[BLYP] Mg8SeTe7 (Pmm2): theoretical E_gap = 2.1 eV
[HSE06 hybrid DFT] barium nickelate(11-20) slab (P63mc), 5.6 Å film: theoretical minimum vertical band gap = 3.095 eV
[optPBE-vdW] MnCo3Pt7Ni5 intermetallic (Imm2): average DOS within approximately ±0.4 eV of the Fermi level = 1.356 states/eV per atom, electron spin polarization in an energy window around E_F = -30.02 %, maximum local spin moment = 3.293 μB
[HSE06 hybrid DFT] RuOs3Te4Se4 (C2/m): theoretical E_gap = 0.5 eV